Calculated properties

- In4PAsSb2 (space group Pmm2): DFT-r2SCAN (remark: without LO-TO splitting) top optical phonon 283 cm-1
- LaZnAl (space group Imm2), -2% biaxial strain in the (001) plane: r2SCAN+SOC volume 22.5 Å³/atom
- YbRu2Si2 (space group I4/mmm): DFT-r2SCAN volume 16.5 Å³/atom
- CsKBrI (space group R3m), +2% uniaxial deformation along [0001]: SCAN+rVV10 energy relative to the unstrained cell 0.573 meV/atom, uniaxial stress, positive in tension 0.217 GPa
- WPtAg (space group P4/nmm): MACE-MPA-0 (machine-learned potential) (remark: without LO-TO splitting) top optical phonon 162 cm-1
- ScTaP2 (space group R-3m): DFT (LDA) energy of formation -1.14 eV/atom
- NiAlGe (space group F-43m), +0.8% uniaxial deformation along [110]: DFT-HSE06 lowest optical phonon at the zone centre (negative if imaginary) 208.0 cm⁻¹
- Ni2B (space group C2/m): DFT-r2SCAN energy of formation -0.27 eV/atom; vs lab value: Ni2B (tetragonal, I4/mcm): formation enthalpy -63.8 kJ/mol (298 K)
- CaAlGaPo4 (space group I222): HISS bulk modulus 27 GPa
- Zn5SSe3Te (space group R3m): DFT-r2SCAN energy of formation -0.79 eV/atom
- Mg2Zr2Au2AgZn (space group P-4m2): mBEEF volume 18.2 Å³/atom
- Zr3SiC (space group Pm-3m): DFT-HSE06 volume 17.6 Å³/atom